{"compound": "GaN(0001)-(2×2)-Ga_ad, clean surface", "system": "reaction H2(g) → H* + H* (dissociative adsorption; H goes to the Ga adatom and H to the Ga rest atom) at an adatom and the nearest rest atom (bare Ga and bare Ga), cell cross-section 1.05 nm² parallel to the surface", "method": "r2SCAN+rVV10", "r(H-Ga) of the shorter of the two newly formed bonds in the final state [Å]": 1.55, "H–Ga bond distance in the final state (FS) for the longer of the two new bonds [Å]": 1.83}